Calculated properties

* InAl7N8 in Cm: r2SCAN position of the strongest Raman peak 733 cm⁻¹, Raman peak area percent (strongest line) 20, scattering efficiency per unit path length and solid angle of the strongest Raman peak 55 ×10⁻⁹ per cm per sr, combined scattering efficiency of all Raman-active modes 280 ×10⁻⁹ per cm per sr, average electronic contribution to the dielectric constant 4.50
* InGaP2S8 in P222: r²SCAN+rVV10 and r²SCAN position of the strongest Raman peak 147 cm⁻¹, Raman peak area percent (strongest line) 24, scattering efficiency per unit path length and solid angle of the strongest Raman peak 510 ×10⁻⁹ per cm per sr, combined scattering efficiency of all Raman-active modes 2100 ×10⁻⁹ per cm per sr, average electronic contribution to the dielectric constant 4.05
* MoS2 in P-6m2: r²SCAN+rVV10 and r²SCAN position of the strongest Raman peak 415 cm⁻¹, Raman peak area percent (strongest line) 39, scattering efficiency per unit path length and solid angle of the strongest Raman peak 1300 ×10⁻⁹ per cm per sr, combined scattering efficiency of all Raman-active modes 3500 ×10⁻⁹ per cm per sr, average electronic contribution to the dielectric constant 11.16 [measured: MoS2 (2H, P63/mmc): electronic permittivity = 15.2 (in the basal plane, 298 K, Lorentz oscillator reflectance fit)]
* SrSc2F8 in C2/m: r2SCAN position of the strongest Raman peak 223 cm⁻¹, Raman peak area percent (strongest line) 19, scattering efficiency per unit path length and solid angle of the strongest Raman peak 16 ×10⁻⁹ per cm per sr, combined scattering efficiency of all Raman-active modes 86 ×10⁻⁹ per cm per sr, average electronic contribution to the dielectric constant 2.63
* GaAl(PO4)2 in C2: r2SCAN position of the strongest Raman peak 338 cm⁻¹, Raman peak area percent (strongest line) 20, scattering efficiency per unit path length and solid angle of the strongest Raman peak 23 ×10⁻⁹ per cm per sr, combined scattering efficiency of all Raman-active modes 110 ×10⁻⁹ per cm per sr, average electronic contribution to the dielectric constant 2.30
* calcite-type InBO3 in R-3c: r2SCAN position of the strongest Raman peak 358 cm⁻¹, Raman peak area percent (strongest line) 51, scattering efficiency per unit path length and solid angle of the strongest Raman peak 28 ×10⁻⁹ per cm per sr, combined scattering efficiency of all Raman-active modes 54 ×10⁻⁹ per cm per sr, average electronic contribution to the dielectric constant 3.42
* TlSrVO4 in P212121: r2SCAN position of the strongest Raman peak 847 cm⁻¹, Raman peak area percent (strongest line) 33, scattering efficiency per unit path length and solid angle of the strongest Raman peak 380 ×10⁻⁹ per cm per sr, combined scattering efficiency of all Raman-active modes 1200 ×10⁻⁹ per cm per sr, average electronic contribution to the dielectric constant 4.18
* Na5Pr4Si4O16F in I-4: r2SCAN position of the strongest Raman peak 830 cm⁻¹, Raman peak area percent (strongest line) 17, scattering efficiency per unit path length and solid angle of the strongest Raman peak 27 ×10⁻⁹ per cm per sr, combined scattering efficiency of all Raman-active modes 160 ×10⁻⁹ per cm per sr, average electronic contribution to the dielectric constant 3.01
* InSbSe in Cm: r²SCAN+rVV10 and r²SCAN position of the strongest Raman peak 111 cm⁻¹, Raman peak area percent (strongest line) 28, scattering efficiency per unit path length and solid angle of the strongest Raman peak 24000 ×10⁻⁹ per cm per sr, combined scattering efficiency of all Raman-active modes 87000 ×10⁻⁹ per cm per sr, average electronic contribution to the dielectric constant 12.03
* Zn2InPN4 in Pmn21: r2SCAN position of the strongest Raman peak 651 cm⁻¹, Raman peak area percent (strongest line) 28, scattering efficiency per unit path length and solid angle of the strongest Raman peak 180 ×10⁻⁹ per cm per sr, combined scattering efficiency of all Raman-active modes 640 ×10⁻⁹ per cm per sr, average electronic contribution to the dielectric constant 5.42
* delafossite YCuO2 in R-3m: r2SCAN position of the strongest Raman peak 372 cm⁻¹, Raman peak area percent (strongest line) 72, scattering efficiency per unit path length and solid angle of the strongest Raman peak 83 ×10⁻⁹ per cm per sr, combined scattering efficiency of all Raman-active modes 120 ×10⁻⁹ per cm per sr, average electronic contribution to the dielectric constant 4.63
* tetragonal Lu2Ge2O7: r2SCAN position of the strongest Raman peak 846 cm⁻¹, Raman peak area percent (strongest line) 29, scattering efficiency per unit path length and solid angle of the strongest Raman peak 100 ×10⁻⁹ per cm per sr, combined scattering efficiency of all Raman-active modes 360 ×10⁻⁹ per cm per sr, average electronic contribution to the dielectric constant 3.56
* In2SiF6 in Fmmm: r²SCAN+rVV10 and r²SCAN position of the strongest Raman peak 121 cm⁻¹, Raman peak area percent (strongest line) 68, scattering efficiency per unit path length and solid angle of the strongest Raman peak 460 ×10⁻⁹ per cm per sr, combined scattering efficiency of all Raman-active modes 680 ×10⁻⁹ per cm per sr, average electronic contribution to the dielectric constant 3.32
* SrAsO3 in P1: r2SCAN position of the strongest Raman peak 865 cm⁻¹, Raman peak area percent (strongest line) 13, scattering efficiency per unit path length and solid angle of the strongest Raman peak 43 ×10⁻⁹ per cm per sr, combined scattering efficiency of all Raman-active modes 340 ×10⁻⁹ per cm per sr, average electronic contribution to the dielectric constant 2.99
* AgGeBO4 in I-4: r2SCAN position of the strongest Raman peak 440 cm⁻¹, Raman peak area percent (strongest line) 47, scattering efficiency per unit path length and solid angle of the strongest Raman peak 220 ×10⁻⁹ per cm per sr, combined scattering efficiency of all Raman-active modes 470 ×10⁻⁹ per cm per sr, average electronic contribution to the dielectric constant 3.33
* kesterite-type Cu2ZnGeS4: r2SCAN position of the strongest Raman peak 341 cm⁻¹, Raman peak area percent (strongest line) 42, scattering efficiency per unit path length and solid angle of the strongest Raman peak 16000 ×10⁻⁹ per cm per sr, combined scattering efficiency of all Raman-active modes 38000 ×10⁻⁹ per cm per sr, average electronic contribution to the dielectric constant 8.20 [measured: Cu2ZnGeS4 (phase not stated): electronic permittivity = 6.3 (Sellmeier extrapolation to infinite wavelength, spectroscopic ellipsometry)]